Simulation summary

1. B4 Mn1 Ta1 (P6_3mc), moments aligned ferromagnetically: DFT-PBEsol magnetic moment per atom 0.21 μB per atom
2. MgZnTe2 (P3m1): DFT-PBEsol (remark: doubtful) total (electronic + ionic) dielectric constant 9.8
3. O3 Sn1 Zn1 (R32): DFT-PBEsol V/N 11.4 Å3/atom
4. Al1 Bi1 O3 (R3m): GLLB-SC computed band-gap energy 5.09 eV
5. Cd3 Se2 Te2 Zn1 (Pm): DFT-PBEsol hole effective mass (harmonic mean over directions) 0.142 m₀
6. Al1 Mn2 Zn1 (P4/mmm): DFT-PBEsol density of states N(E) averaged over approximately EF ± 0.2 eV 0.698 states/eV per atom, Fermi velocity averaged over the Fermi surface 3.709 10⁵ m/s, spin polarization P close to the Fermi level -47.57 %, largest local magnetic moment (spin contribution) 2.522 μB
7. C1 Sn7 (P3m1): DFT (LDA) (remark: doubtful) density of states N(E) averaged over approximately EF ± 0.2 eV 0.327 states/eV per atom
8. Hf2 O8 Ti1 Zr1 (Cmmm): DFT-PBEsol largest Zr–ligand distance in the first coordination shell 2.104 Å
9. Ti3C2Al (P63/mmc): LDA (VWN) density of states N(E) averaged over approximately EF ± 0.4 eV 0.330 states/eV per atom
10. Cr2Si2O7 (C2/m): PBE+U largest local magnetic moment (spin contribution) 2.940 μB
11. Cd4 S1 Se1 Te2 (P3m1), uniaxial [0001] strain of -2%: optB88-vdW E_strain 1.825 meV/atom, uniaxial stress (tension positive) -0.908 GPa
12. As1 Cu2 Mn2 Sb1 (P2_1/m), uniaxial [100] strain of -1.5%: SevenNet-0 (machine-learned potential) V/N 15.9 Å3/atom